First-principles data

At the HSE06 level, Ba$_2$CeBr$_8$ [C2/m] shows a calculated E$_{gap}$ of 2.1 eV.

At the r2SCAN level, CaMg$_4$Si$_3$ [P4/mmm] shows a shortest Si–Si bond length of 2.38 Å, a distance between the nearest magnesium and silicon atoms of 2.70 Å and a distance between the nearest calcium and silicon atoms of 3.35 Å.